Calculated properties

| Crystal | Symmetry | Case | Method | Remark | Result |
|---|---|---|---|---|---|
| WSe2 (2H polytype, P63/mmc) containing 3.2×10²⁰ P atoms per cm³ on 1% of its Se lattice sites | - | non-SOC calculation, bulk layered phase, ordered array of charge-neutral dopants, undoped lattice constants from r2SCAN+rVV10 | r2SCAN on r2SCAN+rVV10 geometries | the same calculation in HSE06 missed its lab check | optical m* (undoped host, RBA, same hole density p) 0.855 m_0; unscreened intraband plasma energy ħω_p of the dopant-free host with the Fermi level rigidly shifted to the same hole density 0.721 eV |
| W at the Rh(111)/TaN(0001) coincidence interface with Ta-terminated WC-type TaN | - | area per solute 1.00 nm², supercell with 16:13 surface cells, rotation angle 13.9°, in-plane strains in TaN of 1.5% and 1.5% | r2SCAN meta-GGA | not checked against measurements; an idealized interface, with no sites tried inside the TaN | E_seg at the most favorable segregation site, relative to a substitutional site in bulk Rh (negative if bound) 0.22 eV |
| amorphous indium-zinc oxide (1:3 In:Zn) | - | Zn atom (with a share of the trapped electrons; neighbours O at 1.93, 2.00 and 2.20 Å; nearest metal In at 2.53 Å; 2.84 Å from the defect) at an O vacancy holding one H (charge -1; as H on metal; the missing O was bonded to 2 In and 2 Zn; nearest metals Zn at 2.1 Å, In at 2.2 Å, In at 2.3 Å, Zn at 2.8 Å and Zn at 3.0 Å) | LAK on r2SCAN geometries | such values missed their lab check; a learned potential made the glass; it may ionize in a larger cell; metals trap two of the electrons, and in HSE06 such forms are almost never as stable as charge +1 | C_Q(⁶⁷Zn) 24.3 MHz; asymmetry parameter η of the electric field gradient tensor 0.51 |
| zinc-blende gallium monophosphide | F-43m, cubic | Hf at the Ga position, spin magnetic moments of 0 and 1 μB in charge states +1 and 0, respectively | DD-r2SCAN | such values missed their lab check | FWHM at 0 K of the luminescence from electron capture by a centre of charge +1 0.12 eV; luminescence band width at 0 K for capture of a hole by the defect with charge 0 0.12 eV |
| initial complex formed between Ru(CH2CHCH2)2 and HCl in the gas phase before the oxidative-addition step that yields RuH(CH2CHCH2)2Cl | - | singlet spin state | ωB97X-D3(BJ) | - | r_Cl–H (bond cleaved in the reaction) 1.29 angstrom; Cl–H Mayer BO (bond cleaved in the reaction) 0.94; Ru–Cl distance (bond formed in the reaction) 2.47 angstrom; Ru-Cl MBO (bond formed on reaction) 0.35; Ru–H distance (bond formed in the reaction) 3.09 angstrom; Ru-H MBO (bond formed on reaction) 0.00 |
| cubic In2O3 (space group Ia-3) in which Br replaces 1.04% of the O atoms (4.8×10²⁰ cm⁻³) | - | neutral dopants arranged periodically, fixed undoped r2SCAN cell, without spin-orbit interaction | TASK on r2SCAN geometries | not checked against measurements | rms electron–impurity matrix element times supercell volume at momentum transfer 0.54 Å⁻¹, 0.99 eV from the band edge 40 eV Å³ |
| gaseous CuF(hfac) | - | name: fluoro(hexafluoroacetylacetonato)copper | PBE0-D3(BJ)//ωB97X-D3(BJ) | not checked against measurements; the double hybrid and the other functionals disagree | EA_vert 2.44 eV; vertical detachment energy of the anion 3.86 eV |
| EtOH adsorbed on bare amorphous Al2O3 | - | coverage 0.90 per nm², intact | HSE06-D3//r2SCAN+rVV10 | not checked against measurements; one small patch, and a learned potential made the glass; at best metastable, as a reacted form is lower in r2SCAN+rVV10 | E_ads (negative for stable adsorption) -1.53 eV |